First-principles data

crystal  symmetry  system  theory  result
cubic Ni2Mo  Fd-3m  -  vdW-DF  near-Fermi-level density of states (DOS, window half-width ≈ 0.2 eV) 1.461 states/eV per atom; VRH shear modulus G 93.76 GPa; E_Hill 244.0 GPa; single-crystal elastic constant C11 328.3 GPa; single-crystal elastic constant C12 142.6 GPa; single-crystal elastic constant C44 94.36 GPa
H-phase AlTi2N  -  -1% uniaxial strain along [1-100]  DFT (r2SCAN)  near-Fermi-level density of states (DOS, window half-width ≈ 0.2 eV) 0.451 states/eV per atom; total energy per atom referenced to zero strain 1.249 meV/atom; uniaxial stress (+ tensile, − compressive) -3.085 GPa
Ga3AsBi2  P3m1  -  hybrid DFT (HSE06)  near-Fermi-level density of states (DOS, window half-width ≈ 0.2 eV) 0.045 states/eV per atom
TaWMo4  Cmmm  -2% biaxial strain in the (010) plane  hybrid DFT (HSE06)  near-Fermi-level density of states (DOS, window half-width ≈ 0.2 eV) 0.380 states/eV per atom; total energy per atom referenced to zero strain 24.80 meV/atom; average in-plane stress (tensile positive) -12.70 GPa
trigonal Nb2VZrN4  P3m1  -  TPSS  near-Fermi-level density of states (DOS, window half-width ≈ 0.2 eV) 0.270 states/eV per atom
hexagonal AlAu2Zr  P63/mmc  -  vdW-DF2  near-Fermi-level density of states (DOS, window half-width ≈ 0.2 eV) 0.675 states/eV per atom
orthorhombic PbSi3CGe3  Pmm2  +1.2% biaxial strain in the (100) plane  vdW-DF3-opt2  near-Fermi-level density of states (DOS, window half-width ≈ 0.2 eV) 0.030 states/eV per atom; total energy per atom referenced to zero strain 3.076 meV/atom; average in-plane stress (tensile positive) 2.005 GPa
trigonal Sn2SSeTe2  P3m1  +2% biaxial strain in the (0001) plane, other dimensions held  r2SCAN+rVV10  near-Fermi-level density of states (DOS, window half-width ≈ 0.2 eV) 0.180 states/eV per atom; total energy per atom referenced to zero strain 7.868 meV/atom; average in-plane stress (tensile positive) 2.241 GPa
trigonal AlGa2BSb4  P3m1  -2% biaxial strain in the (0001) plane  DFT (PBEsol)  near-Fermi-level density of states (DOS, window half-width ≈ 0.2 eV) 0.081 states/eV per atom; total energy per atom referenced to zero strain 8.693 meV/atom; average in-plane stress (tensile positive) -2.736 GPa
TiZrSb  I4mm  -  DFT (LDA)  near-Fermi-level density of states (DOS, window half-width ≈ 0.2 eV) 1.040 states/eV per atom; Fermi velocity averaged over the Fermi surface 2.443 10⁵ m/s
orthorhombic AgAu3  Pmm2  at 3 GPa  hybrid DFT (HSE06)  near-Fermi-level density of states (DOS, window half-width ≈ 0.2 eV) 0.263 states/eV per atom; Fermi velocity averaged over the Fermi surface 13.32 10⁵ m/s
tetragonal Pt5IrNb2  I4/mmm  -3% uniaxial strain along [100], other dimensions held  DFT (PBEsol)  near-Fermi-level density of states (DOS, window half-width ≈ 0.2 eV) 0.926 states/eV per atom; total energy per atom referenced to zero strain 22.50 meV/atom; uniaxial stress (+ tensile, − compressive) -16.67 GPa
monoclinic Nb5W  C2/m  -  SG4  near-Fermi-level density of states (DOS, window half-width ≈ 0.2 eV) 1.177 states/eV per atom
tetragonal In3Ta  I4/mmm  -  SCAN  near-Fermi-level density of states (DOS, window half-width ≈ 0.2 eV) 0.236 states/eV per atom; Fermi velocity averaged over the Fermi surface 3.869 10⁵ m/s
Cu3Ge  Pm-3m  -  DFT (r2SCAN)  near-Fermi-level density of states (DOS, window half-width ≈ 0.2 eV) 0.302 states/eV per atom; Fermi velocity averaged over the Fermi surface 10.18 10⁵ m/s; directionally averaged bare plasma frequency 8.436 eV; mean ρ0 × λ over crystal directions 7.481 10⁻¹⁶ Ω m²
orthorhombic Al3CuNiRh  Amm2  -  BLYP  near-Fermi-level density of states (DOS, window half-width ≈ 0.2 eV) 0.352 states/eV per atom